Formula; Space group; Case; Method; Remark; Result
rhombohedral MgZrAs2; #166; -; GGA-PBEsol; -; "DOS within ~0.2 eV of EF 0.211 states/eV per atom; average electron speed at the Fermi level 6.264 10⁵ m/s"
monoclinic ordered NiSi0.25Ge0.75; #6; -1% biaxial strain in the (001) plane; TPSS; -; DOS within ~0.2 eV of EF 0.319 states/eV per atom
CsCl-type ZrCu; -; +0.75% biaxial strain in the (001) plane; TPSS; -; "DOS within ~0.2 eV of EF 1.369 states/eV per atom; average electron speed at the Fermi level 2.983 10⁵ m/s"
trigonal ordered ZrS0.5Se1.5; #156; -; vdW-DF-cx; doubtful; DOS within ~0.2 eV of EF 0.200 states/eV per atom
hexagonal LuNi5; #191; +2.4% biaxial strain in the (11-20) plane; revPBE; -; "DOS within ~0.2 eV of EF 1.019 states/eV per atom; spin polarisation in the vicinity of the Fermi level -27.52 %; maximum site-projected spin moment 0.366 μB"
orthorhombic AlCoPtNi; #47; +1% uniaxial strain along [001]; GGA-PBEsol; -; "DOS within ~0.2 eV of EF 1.028 states/eV per atom; average electron speed at the Fermi level 2.301 10⁵ m/s; spin polarisation in the vicinity of the Fermi level -62.92 %; maximum site-projected spin moment 1.270 μB; strain energy 0.491 meV atom⁻¹; σ_uniaxial (tensile > 0) 1.272 GPa"
GeSi3C4; Pmm2; -2% biaxial strain in the (001) plane; rev-vdW-DF2; -; "DOS within ~0.2 eV of EF 0.188 states/eV per atom; strain energy 11.11 meV atom⁻¹; mean in-plane normal stress in the tension-positive convention -7.979 GPa"
hexagonal MnNiP; #189; +0.8% biaxial strain in the (11-20) plane; GGA-PBEsol; -; "DOS within ~0.2 eV of EF 0.603 states/eV per atom; spin polarisation in the vicinity of the Fermi level -62.65 %; maximum site-projected spin moment 2.310 μB; strain energy 1.242 meV atom⁻¹; mean in-plane normal stress in the tension-positive convention 2.546 GPa"
hexagonal Sc2MnSiN4; #187; -; GGA-PBE; -; "DOS within ~0.2 eV of EF 0.210 states/eV per atom; spin polarisation in the vicinity of the Fermi level -40.99 %; maximum site-projected spin moment 3.397 μB"
Mn4Se3Te; -; sheet; GGA-PBEsol; -; "DOS within ~0.2 eV of EF 0.504 states/eV per atom; spin polarisation in the vicinity of the Fermi level 37.66 %; maximum site-projected spin moment 1.553 μB"
hexagonal LaRu3Si2; #191; +2.4% biaxial strain in the (0001) plane; GGA-PBEsol; -; "DOS within ~0.2 eV of EF 0.763 states/eV per atom; strain energy 5.580 meV atom⁻¹; mean in-plane normal stress in the tension-positive convention 1.595 GPa"
Sr2CuWO6; I4/m; -; GGA-PBE; doubtful; "DOS within ~0.2 eV of EF 0.112 states/eV per atom; spin polarisation in the vicinity of the Fermi level -39.27 %"
TiV4Mo; F-43m; -0.8% uniaxial strain along [001]; GGA-PBEsol; -; "DOS within ~0.2 eV of EF 1.347 states/eV per atom; strain energy 0.255 meV atom⁻¹; σ_uniaxial (tensile > 0) -0.838 GPa"
hexagonal Ti3Pb; #194; on the lattice of Ti3Al; GGA-PBEsol; -; DOS within ~0.2 eV of EF 0.977 states/eV per atom
RuRh; R-3m; -; SCAN; -; "DOS within ~0.2 eV of EF 0.993 states/eV per atom; average electron speed at the Fermi level 5.827 10⁵ m/s"
WReO6; -; sheet; DFT-LDA; -; DOS within ~0.2 eV of EF 0.251 states/eV per atom
cubic perovskite SrNbO3; Pm-3m; +1.5% biaxial strain in the (110) plane; GGA-PBE; -; "DOS within ~0.2 eV of EF 0.255 states/eV per atom; strain energy 4.988 meV atom⁻¹; mean in-plane normal stress in the tension-positive convention 4.090 GPa"
monoclinic CoNiAl2; #4; -; r²SCAN; -; DOS within ~0.2 eV of EF 0.734 states/eV per atom
Lu2Sc2Si3; P-6m2; at 4 GPa; PW91; -; DOS within ~0.2 eV of EF 0.692 states/eV per atom
cubic ErCuSn; #216; -; WC; -; "DOS within ~0.2 eV of EF 6.020 states/eV per atom; average electron speed at the Fermi level 0.358 10⁵ m/s; spin polarisation in the vicinity of the Fermi level -94.76 %; maximum site-projected spin moment 2.555 μB"
tetragonal SrPbRu2O6; #121; -; GGA-PBE; -; "DOS within ~0.2 eV of EF 0.495 states/eV per atom; spin polarisation in the vicinity of the Fermi level -33.23 %; maximum site-projected spin moment 1.236 μB"
tetragonal Ti2CuZnSi4; #115; +3.6% biaxial strain in the (110) plane; RPBE; -; DOS within ~0.2 eV of EF 0.203 states/eV per atom
hexagonal BaSb2; #191; -; DFT-LDA; -; "DOS within ~0.2 eV of EF 0.540 states/eV per atom; average electron speed at the Fermi level 5.469 10⁵ m/s"
monoclinic ordered PdSi0.25Ge0.75; #6; -; DFT-LDA; -; DOS within ~0.2 eV of EF 0.246 states/eV per atom